| formula | system | method | remark | adsorption energy before reaction (negative if bound) [eV] |
|---|---|---|---|---|
| Cl-covered monoclinic HfO2(-111), 9.2 Cl atoms/nm² | ligand transfer Cl* + Hdmae → dmae* + HCl (dmae = 2-dimethylaminoethoxide), which hands dmae to a top Hf atom (originally bonded to 4 O and 3 Cl), 1.31 nm² cell | rev-vdW-DF2//r2SCAN+rVV10 | not checked against measurements; includes the strain of a crowded layer | -0.64 |